First-principles data

r2SCAN+rVV10 run on RbV5Se8 in C2/m (remark: the magnetic order is undecided) finished: net magnetic moment = 0.1 μB/atom
r²SCAN run on CdIn4As4Se in Pmn2_1 finished: density = 5.53 g/cm³, energy above competing phases = 6 meV/atom, cohesive energy = 2.92 eV/atom
HSE06+D3 run on Cu2HgSiTe2Se2 in C2 finished: net magnetic moment = 0.0 μB/atom
PET-MAD, on structures that it relaxed and DFT didn't run on Zr3Ru4In (11-20) in R-3m (remark: on (11−20), with the saddle 0.68 eV below the gas) finished: barrier to splitting gaseous H2O by a learned potential, which relaxed the structures = 0.00 eV
r2SCAN+rVV10 run on B2 RuGa in Pm-3m, (110) surface finished: work function = 4.8 eV
r2SCAN+rVV10 run on Sc4SiTe3 in P2/c finished: density = 5.08 g/cm³, energy above competing phases = 3 meV/atom, cohesive energy = 4.90 eV/atom, states at Fermi level = 0.45 per eV per atom
HSE run on Ag24FeSb7O32 in P1 finished: computed band gap = 1.2 eV
r2SCAN+rVV10 run on Cs2Mg2Te3 in C2/m finished: volume = 40 Å³/atom
r2SCAN+rVV10 run on GeS3 (001) in P2_1/m finished: semilocal electron affinity = 4.26 eV, semilocal ionisation energy = 5.11 eV
r2SCANh run on PrSc24In7S48 in R3 (remark: 4f levels left out) finished: computed band gap with spin-orbit coupling = 2.35 eV
r2SCAN+U run on TlSbF6 in R-3m finished: bulk modulus = 21 GPa
r²SCAN run on Mn4FeAl5 in P4/mmm finished: density = 4.99 g/cm³, energy above competing phases = 12 meV/atom, cohesive energy = 3.85 eV/atom, states at Fermi level = 0.46 per eV per atom